DFT results

CoGaRuV in P4mm by PBEsol+DMFT -> maximum long-time d-shell magnetic moment in the paramagnetic phase 0.480 Bohr magnetons, largest instantaneous d-shell moment m_inst 1.821 Bohr magnetons
O3RuSr in P63/mmc by PBEsol+DMFT -> maximum long-time d-shell magnetic moment in the paramagnetic phase 0.689 Bohr magnetons, largest instantaneous d-shell moment m_inst 1.643 Bohr magnetons, quasiparticle mass enhancement 1/Z 1.777
oP10-B4Cr (001), 4.2 Å thick layer by PBEsol+DMFT -> maximum long-time d-shell magnetic moment in the paramagnetic phase 1.434 Bohr magnetons, largest instantaneous d-shell moment m_inst 2.310 Bohr magnetons
FeGa6Y2 (111) in Fm-3m, 14.8 Å thick layer by PBEsol+DMFT -> maximum long-time d-shell magnetic moment in the paramagnetic phase 1.366 Bohr magnetons, largest instantaneous d-shell moment m_inst 2.078 Bohr magnetons, quasiparticle mass enhancement 1/Z 2.212
ZrRuCo4 in F-43m by PBEsol+DMFT -> maximum long-time d-shell magnetic moment in the paramagnetic phase 0.616 Bohr magnetons, largest instantaneous d-shell moment m_inst 1.575 Bohr magnetons, quasiparticle mass enhancement 1/Z 1.810
Mo2Te8VW in P3m1, neutral tellurium vacancy defect (site 6 of 8), 36-atom simulation cell by PBEsol+DMFT -> maximum long-time d-shell magnetic moment in the paramagnetic phase 1.395 Bohr magnetons, largest instantaneous d-shell moment m_inst 2.266 Bohr magnetons
L12 Ni3Fe in Pm-3m, (311) surface, 5.3 Å film by PBEsol+DMFT -> maximum long-time d-shell magnetic moment in the paramagnetic phase 2.799 Bohr magnetons, largest instantaneous d-shell moment m_inst 2.920 Bohr magnetons
AgNiO2, (100) film, ~10 Å thick, indexed on the ordered crystal's axes, outermost O replaced by Se by PBEsol+DMFT -> maximum long-time d-shell magnetic moment in the paramagnetic phase 1.435 Bohr magnetons, largest instantaneous d-shell moment m_inst 1.649 Bohr magnetons
V (001) in Pm-3n, 4.1 Å thick layer by PBEsol+DMFT -> maximum long-time d-shell magnetic moment in the paramagnetic phase 0.922 Bohr magnetons, largest instantaneous d-shell moment m_inst 2.198 Bohr magnetons, quasiparticle mass enhancement 1/Z 1.594
Ba3N2NiO in P4/mmm, neutral oxygen vacancy defect, 28-atom simulation cell by PBEsol+DMFT -> maximum long-time d-shell magnetic moment in the paramagnetic phase 0.525 Bohr magnetons, largest instantaneous d-shell moment m_inst 1.060 Bohr magnetons
Fe6Ga2N in P4/mmm, O substituting for N, 1 in 4 by PBEsol+DMFT -> maximum long-time d-shell magnetic moment in the paramagnetic phase 2.170 Bohr magnetons, largest instantaneous d-shell moment m_inst 2.549 Bohr magnetons
Ca2Ni4P3Zn in P-4m2 by PBEsol+DMFT -> maximum long-time d-shell magnetic moment in the paramagnetic phase 0.093 Bohr magnetons, largest instantaneous d-shell moment m_inst 0.986 Bohr magnetons
L12 GeMn3 in Pm-3m by PBEsol+DMFT -> maximum long-time d-shell magnetic moment in the paramagnetic phase 2.817 Bohr magnetons, largest instantaneous d-shell moment m_inst 3.189 Bohr magnetons
CoHf2Ni3Si4 in P-4m2, bismuth-on-silicon substitution (next to 2 Co, 2 Ni and 1 Si), x_Bi = 12.5% by PBEsol+DMFT -> maximum long-time d-shell magnetic moment in the paramagnetic phase 0.352 Bohr magnetons, largest instantaneous d-shell moment m_inst 1.372 Bohr magnetons
AlFe2Zn (100) in I-4m2, 7.2 Å thick layer by PBEsol+DMFT -> maximum long-time d-shell magnetic moment in the paramagnetic phase 2.321 Bohr magnetons, largest instantaneous d-shell moment m_inst 2.575 Bohr magnetons
Mg2TiAu3 in P4/mmm by PBEsol+DMFT -> maximum long-time d-shell magnetic moment in the paramagnetic phase 0.648 Bohr magnetons, largest instantaneous d-shell moment m_inst 1.751 Bohr magnetons, quasiparticle mass enhancement 1/Z 1.516
FeNiPt (001) in C2, 10.6 Å thick layer by PBEsol+DMFT -> maximum long-time d-shell magnetic moment in the paramagnetic phase 2.845 Bohr magnetons, largest instantaneous d-shell moment m_inst 2.983 Bohr magnetons
CoFe12Ge3 in Pm-3m by PBEsol+DMFT -> maximum long-time d-shell magnetic moment in the paramagnetic phase 2.222 Bohr magnetons, largest instantaneous d-shell moment m_inst 2.536 Bohr magnetons
La6RhSn2 in P31m, neutral lanthanum vacancy defect (12-fold site), 27-atom simulation cell by PBEsol+DMFT -> maximum long-time d-shell magnetic moment in the paramagnetic phase 0.049 Bohr magnetons, largest instantaneous d-shell moment m_inst 1.218 Bohr magnetons
MnNi6Sb in P-6m2, magnesium-on-manganese substitution, x_Mg = 16.7% by PBEsol+DMFT (remark: not the ground state) -> maximum long-time d-shell magnetic moment in the paramagnetic phase 3.655 Bohr magnetons, largest instantaneous d-shell moment m_inst 3.791 Bohr magnetons
FeHf4Zn3 in P4/mmm by PBEsol+DMFT -> maximum long-time d-shell magnetic moment in the paramagnetic phase 0.536 Bohr magnetons, largest instantaneous d-shell moment m_inst 1.746 Bohr magnetons
güggenite (Cu2MgO3), sodium-on-copper substitution, x_Na = 25% by PBEsol+DMFT -> maximum long-time d-shell magnetic moment in the paramagnetic phase 0.587 Bohr magnetons, largest instantaneous d-shell moment m_inst 0.915 Bohr magnetons
CoSb2Y6 in P-62m by PBEsol+DMFT -> maximum long-time d-shell magnetic moment in the paramagnetic phase 0.238 Bohr magnetons, largest instantaneous d-shell moment m_inst 1.490 Bohr magnetons, quasiparticle mass enhancement 1/Z 1.068
Ir4La2Si3V in P-4m2 by PBEsol+DMFT -> maximum long-time d-shell magnetic moment in the paramagnetic phase 0.558 Bohr magnetons, largest instantaneous d-shell moment m_inst 1.891 Bohr magnetons
BaPbHfNbO6 in F-43m by PBEsol+DMFT -> maximum long-time d-shell magnetic moment in the paramagnetic phase 0.373 Bohr magnetons, largest instantaneous d-shell moment m_inst 1.473 Bohr magnetons, quasiparticle mass enhancement 1/Z 1.353
TiNb3C2N2 in I4/mmm, Sb substituting for Nb (next to 2 C and 4 N), 1 in 12 by PBEsol+DMFT -> maximum long-time d-shell magnetic moment in the paramagnetic phase 0.107 Bohr magnetons, largest instantaneous d-shell moment m_inst 1.637 Bohr magnetons
CuFeGa2Hf2Ir2 in P-4m2 by PBEsol+DMFT -> maximum long-time d-shell magnetic moment in the paramagnetic phase 0.842 Bohr magnetons, largest instantaneous d-shell moment m_inst 1.858 Bohr magnetons
ScPd5Te in P4/mmm by PBEsol+DMFT -> maximum long-time d-shell magnetic moment in the paramagnetic phase 0.021 Bohr magnetons, largest instantaneous d-shell moment m_inst 0.669 Bohr magnetons
Cr4SbSe8 in R-3m, chlorine-on-selenium substitution (3-fold site), 1/16 substitution by PBEsol+DMFT -> maximum long-time d-shell magnetic moment in the paramagnetic phase 3.402 Bohr magnetons, largest instantaneous d-shell moment m_inst 3.612 Bohr magnetons
AlNb2O8V in Cm by PBEsol+DMFT -> maximum long-time d-shell magnetic moment in the paramagnetic phase 1.903 Bohr magnetons, largest instantaneous d-shell moment m_inst 2.132 Bohr magnetons
BaGe2RhSn in Fmm2 by PBEsol+DMFT -> maximum long-time d-shell magnetic moment in the paramagnetic phase 0.045 Bohr magnetons, largest instantaneous d-shell moment m_inst 1.135 Bohr magnetons, quasiparticle mass enhancement 1/Z 1.034
epsilon-FeSi in P213 by PBEsol+DMFT -> maximum long-time d-shell magnetic moment in the paramagnetic phase 0.270 Bohr magnetons, largest instantaneous d-shell moment m_inst 1.603 Bohr magnetons